Calculated properties

Task: estimate the DFT-PBEsol result for rutile TiO2 with 1 Mg for Ti and 1 O vacancy in 8 formula units (lowest arrangement found, (110) film clamped to the lattice of RuO2, space group P1) (remark: not checked against measurements; for one orientation of the dopants; the film keeps a shear from its dopants' order).
Answer: ε_in-plane imposed through the basal lattice constant (tensile strain positive) -3.11 % and film in-plane strain set through cell parameter c (positive in tension) 4.05 %